Relaxed structures from a DFT study of the reaction TaI5* → TaI4* + I* on Si-terminated TaSi2(10-12) precovered with 7.9 Cl per nm²

They can include metastable forms and reference structures, such as a clean host or a free molecule. Learned potentials proposed many of the starting structures, and made any amorphous part.

A slab (Cl12Si60Ta27), relaxed in rev-vdW-DF2 with the first 45 atoms held:
99
Lattice="14.3049 0 0 -4.6427 10.6756 0 0 0 30" pbc="T T F"
Si 10.787 1.638 6
Si 6.519 2.264 6.038
Si -0.298 5.197 6
Si 9.74 5.822 6.038
Si 2.923 8.755 6
Si -1.344 9.381 6.038
Si 13.721 0.529 6.488
Si 2.636 4.087 6.488
Si 5.857 7.646 6.488
Ta 8.317 0.564 6.88
Si 4.068 1.101 6.86
Ta 11.538 4.123 6.88
Si 7.289 4.66 6.86
Ta 0.454 7.681 6.88
Si 10.509 8.218 6.86
Ta 0.257 3.004 7.31
Ta 3.478 6.563 7.31
Ta 6.698 10.121 7.31
Ta 1.67 0.107 7.74
Ta 4.891 3.665 7.74
Ta 8.112 7.224 7.74
Si 9.069 3.049 7.759
Si -2.015 6.607 7.759
Si 1.205 10.166 7.759
Si 12.182 1.921 8.132
Si 1.098 5.48 8.132
Si 4.319 9.038 8.132
Si 6.761 2.045 8.581
Si 2.493 2.671 8.62
Si 9.981 5.604 8.581
Si 5.714 6.229 8.62
Si -1.103 9.162 8.581
Si 8.935 9.788 8.62
Si 9.695 0.936 9.069
Si -1.389 4.494 9.069
Si 1.831 8.053 9.069
Si 0.042 1.508 9.442
Si 3.263 5.067 9.442
Si 6.483 8.625 9.442
Ta 4.291 0.971 9.461
Ta 7.512 4.53 9.461
Ta 10.733 8.088 9.461
Ta 10.536 3.411 9.891
Ta -0.548 6.97 9.891
Ta 2.672 10.528 9.891
Ta 11.937 0.515 10.288
Si 5.03 3.428 10.296
Ta 0.87 4.063 10.334
Si 8.293 7.014 10.341
Ta 4.071 7.631 10.273
Si -2.814 10.556 10.322
Si 8.132 2.337 10.673
Si 11.382 5.88 10.688
Si 0.314 9.424 10.718
Si 1.696 6.638 11.148
Si 9.111 9.546 11.135
Si 2.683 2.426 11.233
Si 12.798 3.103 11.212
Si 5.925 6.022 11.207
Si 4.964 10.227 11.159
Si 5.653 1.381 11.684
Si -2.138 8.449 11.734
Si 8.825 4.939 11.804
Ta 0.256 1.327 12.016
Ta 3.547 4.964 11.951
Ta 6.716 8.537 12.025
Si 10.223 1.91 12.066
Si -0.774 5.487 12.185
Si 2.551 9.018 12.191
Ta 6.493 3.798 12.383
Ta 9.819 7.331 12.443
Ta 3.303 0.22 12.461
Ta 7.902 0.853 12.766
Ta 11.118 4.419 12.789
Si 4.363 7.468 12.846
Si 1.251 4.424 12.944
Ta 0.168 7.96 12.94
Si 12.243 1.796 13.18
Si 4.126 2.697 13.198
Si -3.738 9.768 13.2
Si 7.358 6.4 13.276
Si 0.946 10.364 13.487
Si 8.782 3.129 13.65
Si -2.218 6.732 13.713
Si 4.975 9.788 13.732
Si 8.089 10.158 13.66
Si 2.293 6.516 13.796
Cl 0.882 2.648 14.195
Cl 6.159 5.091 14.646
Cl 8.927 6.716 14.835
Cl -2.329 10.289 14.844
Cl 12.108 3.298 14.868
Cl 6.686 0.602 15.099
Cl 0.302 8.257 15.359
Cl 8.899 3.343 15.737
Cl 2.725 5.982 15.777
Cl -2.304 6.553 15.802
Cl 5.006 9.268 15.774
Cl 8.343 10.209 15.757
